Crystal & Space group & Case & Functional & Result & experiment \\
\hline
33R-carborundum & R3m, no. 160 & -2.4% isotropic strain within the (10-10) plane & PBEsol & calculated E_g (direct) 2.915 eV & unstrained SiC (cubic, F-43m): smallest direct gap = 6.0 eV (300 K) \\
Mg4ZnHgAs4 & P3m1, no. 156 & uniaxial strain ∥ [0001]: -3% & HSE06 & calculated E_g (direct) 0.837 eV; optical transition energy (median) 4.048 eV; strain energy 5.807 meV/atom; axial stress under uniaxial loading (tensile positive) -2.873 GPa & - \\
TaPCl & Cm & - & rev-vdW-DF2 & formation energy from the elements -0.68 eV atom⁻¹ & - \\
Ba2Ga3Al4Ge & P-4m2, no. 115 & +1.5% isotropic strain within the (001) plane & HSE03 & electronic DOS in a window of about ±0.2 eV centered on the Fermi energy 0.202 states/eV per atom; strain energy 3.321 meV/atom; mean in-plane stress (negative in compression) 1.516 GPa & - \\